Computed values

Sc4PdIn3 (P4/mmm, #123), (110) face, 4.6 Å slab / HSEsol (remark: doubtful: it includes the strain energy of another functional's geometry) / surface energy 1.20 J m-2